First-principles data

r2SCAN ΔSCF on r2SCAN+rVV10 geometries predicts that a C atom (in C8H18MoN2; bonded to N and 3 C; C-N 1.45 Å, C-C 1.53 Å) of the adsorbed product of the step O-H* + O-Mo(NtBu)2(NMe2)* → (O)2Mo(NtBu)2* + HNMe2 (earlier: Mo(NtBu)2(NMe2)2 binds at O-H and loses NMe2 as HNMe2) on amorphous SiO2 with 4.1 OH per nm² (coverage 0.69 per nm²) (remark: not checked against measurements; one small patch, and a learned potential made the glass; the surface is metastable, as it has a lower form; the product may have lower forms) has a core-level C 1s binding-energy shift (relative to C bonded to N and 3 C in gaseous Mo(NtBu)2(NMe2)2) of 0.20 eV, an initial-state part of the C 1s shift (relative to C bonded to N and 3 C in gaseous Mo(NtBu)2(NMe2)2) of 0.73 eV and a final-state (screening) part of the C 1s shift (relative to C bonded to N and 3 C in gaseous Mo(NtBu)2(NMe2)2) of -0.53 eV.